Simulation summary

1. MnTe2 (space group Pa-3): r2SCAN meta-GGA DOS within ~0.4 eV of EF 0.467 states/eV per atom, degree of spin polarisation around EF 13.86 %, largest local magnetic moment (spin contribution) 3.700 Bohr magnetons; vs lab value: ordered moment 5 μB (pyrite, for Mn)